{"compound": "V2CP MAX phase", "method": "HSE06", "calculated band gap [eV]": 0.00}
{"compound": "TiNbP2", "space_group": "R3m, no. 160", "system": "using the ScNbP2 cell parameters", "method": "HSE06", "calculated band gap [eV]": 0.00}
{"compound": "FrRuF6", "space_group": "R-3", "method": "SCAN+rVV10", "remark": "doubtful", "calculated band gap [eV]": 2.12}
{"compound": "W2GaC", "space_group": "R3m, no. 160", "method": "vdW-DF-cx", "calculated band gap [eV]": 0.00}
{"compound": "tetradymite-type Bi2Te2Se", "space_group": "R-3m, no. 166", "system": "applied [11-20]–[1-100] shear of +5.4%", "method": "GW (G₀W₀@r²SCAN)", "calculated band gap [eV]": 0.54, "measured": "Bi2Te2Se (R-3m): band gap 0.3 eV (n-type)"}
{"compound": "VZn2", "space_group": "P6/mmm", "method": "HSE06", "remark": "not the ground state; doubtful", "calculated band gap [eV]": 0.00}
{"compound": "Ba3SSe2", "space_group": "Immm, no. 71", "method": "SCAN", "calculated band gap [eV]": 2.40}
{"compound": "Pb4CdS3Se2", "space_group": "I4mm, no. 107", "method": "HSE06", "calculated band gap [eV]": 0.78}